Simulation summary

With r²SCAN+rVV10, we obtain for ordered Mg0.2Zn0.8S [P3m1] a density of 3.71 g/cm³, an energy above competing phases of 23 meV/atom and a cohesive energy of 3.48 eV/atom. With r2SCAN meta-GGA, we obtain for the (112) NbMoAl6 surface [P4/mmm] a work function of 4.42 eV. With r2SCAN meta-GGA, we obtain for MgAlCrS4 [Imma] a volume of 18.8 Å³ per atom. Calculations on CsCl-type MnRh with r2SCAN meta-GGA yield a density of 9.38 g/cm³, an energy above competing phases of -91 meV/atom, a cohesive energy of 4.75 eV/atom and a states at Fermi level of 0.81 per eV per atom. Calculations on cubic perovskite calcium titanate with r2SCAN meta-GGA yield a formation energy of -3.40 eV per atom. In experiments on CaTiO3 (orthorhombic perovskite, Pnma), the formation enthalpy is -1660.6 kJ/mol (298 K). With r2SCAN meta-GGA, we obtain for V8Mn2Fe [C2/m] a bulk modulus of 129 GPa. Calculations on the (015) MoMn2B4 surface [Immm] with r2SCAN meta-GGA yield a surface energy of 2.25 J/m². Calculations on ordered MgSn0.5Si0.5P2 [I-4] with r2SCAN meta-GGA yield a magnetic moment of 0.00 μB per atom. Calculations on the (211) Zr3TiO surface [Pm-3m] with r2SCAN meta-GGA yield a work function of 3.59 eV. Calculations on CdZn2O3 [Imm2] with the RPA on the bulk modulus (on r²SCAN's orbitals) yield a bulk modulus by the RPA of 133 GPa. Calculations on layered alpha-lithium aluminate with r2SCAN meta-GGA yield a bulk modulus of 156 GPa. Calculations on NiAs-type manganese antimonide with r2SCAN meta-GGA yield an energy given off on taking up N2 of 1.52 eV per molecule and a mass that the first step takes up as N2 of 5.3 %. Calculations on the (100) Ta3Ga2 surface [P4/mbm] with r2SCAN meta-GGA yield a work function of 4.06 eV. Calculations on Te [P3121] with derived from r²SCAN and from AFQMC on cohesion (with the RPA's size correction) yield a cohesive energy per volume by AFQMC of 0.0652 eV/Å³. Calculations on the (211) Y3Ir4Ge13 surface [Pm-3n] with r2SCAN meta-GGA yield a work function of 4.32 eV. Calculations on Ti2AlB6 [P6/mmm] with r2SCAN meta-GGA yield a magnetic moment of 0.00 μB per atom.